Calculated properties

Within GGA-PBEsol, the (110) Al5 Pd1 Rh4 surface (P4/mmm) (film thickness 8.3 Å) is found to have a density of states within about 0.2 eV of the Fermi level of 0.472 states/eV per atom.